SrCdOS in P63mc, #186 by r2SCAN -> square root of the per-axis mean-square displacement (MSD) of Sr at 0 K 0.043 angstrom, square root of the per-axis mean-square displacement (MSD) of Cd at 0 K 0.043 angstrom, square root of the per-axis mean-square displacement (MSD) of O at 0 K 0.061 angstrom, square root of the per-axis mean-square displacement (MSD) of S at 0 K 0.054 angstrom
BaTb2S4 in Pnma by r2SCAN+rVV10 -> rms displacement u_rms of S along [100] at T = 298 K 0.093 angstrom, u_rms(S) along b at 298 K 0.085 angstrom, rms displacement of S along c at 298 K 0.092 angstrom
Mg6ZrS8 in Fm-3m, electrons by HSE06 with spin–orbit coupling -> S at carrier concentration 1e+18 cm⁻³ and T = 600 K -730 uV/K, S at carrier concentration 1e+19 cm⁻³ and T = 600 K -531 uV/K, S at carrier concentration 1e+20 cm⁻³ and T = 600 K -333 uV/K, S at carrier concentration 1e+21 cm⁻³ and T = 600 K -141 uV/K
InP4N7 in Pmn21, #31 by r2SCAN -> maximum phonon frequency 1358 cm⁻¹, highest zone-center longitudinal optical phonon frequency 1358 cm⁻¹, average phonon frequency ⟨ω⟩ 579 cm⁻¹, Debye temperature from the mean lattice vibrational frequency 1111 K, largest phonon band gap 173 cm⁻¹, energy of zero-point lattice vibrations 107.7 meV/atom
CaMg(PO4)F in C2/c, #15, free carriers (electrons) by HSE06 with spin–orbit coupling -> S at carrier concentration 1e+18 cm⁻³ and T = 300 K -401 uV/K, S at carrier concentration 1e+19 cm⁻³ and T = 300 K -211 uV/K, S at carrier concentration 1e+20 cm⁻³ and T = 300 K -69 uV/K
RbSc5Te8 in C2/m, #12, holes by HSE06 with spin–orbit coupling -> peak relaxation-time-normalized power factor at 300 K 4.3 ×10¹⁰ W/(m K² s), peak relaxation-time-normalized power factor at 600 K 12 ×10¹⁰ W/(m K² s), peak relaxation-time-normalized power factor at 900 K 19 ×10¹⁰ W/(m K² s)
GaCr3HfSe8 in R3m, #160 by r2SCAN (remark: without LO-TO splitting) -> highest Γ-point phonon frequency 285 cm⁻¹
CdSiAsP in I212121, #24, 300 K by r2SCAN -> lattice thermal conductivity κL in the a direction 9.2 W/(m K), lattice thermal conductivity along the b axis 8.8 W/(m K), κ_lat (c axis) 8.4 W/(m K)
SnTeSe4 in P2/m, #10 by r2SCAN with spin–orbit coupling (remark: The undoped crystal's own electrons and holes change the coefficient by 10 μV/K or more up to 10²⁰ per cm³ at 300 K, up to 10²⁰ at 600 K and up to 10²¹ at 900 K, and the second set's often at heavier doping and lower temperature too. Those values hang on the overlap, and on giving electrons and holes the same relaxation time. r2SCAN can close a real gap. HSE06 gives these bands a gap of 0.22 eV) -> ni(300 K) 2.2e+19 cm^-3, ni(600 K) 5.3e+19 cm^-3, ni(900 K) 9.5e+19 cm^-3
γ-CaSO4 in P6422, #181, holes by HSE06 with spin–orbit coupling -> S at carrier concentration 1e+18 cm⁻³ and T = 600 K 756 uV/K, S at carrier concentration 1e+19 cm⁻³ and T = 600 K 557 uV/K, S at carrier concentration 1e+20 cm⁻³ and T = 600 K 360 uV/K, S at carrier concentration 1e+21 cm⁻³ and T = 600 K 170 uV/K
AgF in P63/mmc, #194 by r2SCAN with spin–orbit coupling (remark: The undoped crystal's own electrons and holes change the coefficient by 10 μV/K or more up to 10¹⁹ per cm³ at 300 K, up to 10²⁰ at 600 K and up to 10²¹ at 900 K, and the second set's often at heavier doping and lower temperature too. Those values, of which some even have their sign reversed, hang on the gap, and on giving electrons and holes the same relaxation time. r2SCAN usually makes a gap too narrow. HSE06 gives these bands a gap of 1.43 eV) -> intrinsic conductivity normalised by the relaxation time τ at 300 K 0.22 ×10¹⁸ per Ω m s, intrinsic conductivity normalised by the relaxation time τ at 600 K 2.3 ×10¹⁸ per Ω m s, intrinsic conductivity normalised by the relaxation time τ at 900 K 6.0 ×10¹⁸ per Ω m s
Ca2BiSbO6 in R3, at 300 K by r2SCAN -> frequency below which phonons contribute 50% of κL in 100 nm grains 62 cm⁻¹, frequency below which phonons contribute 90% of κL in 100 nm grains 240 cm⁻¹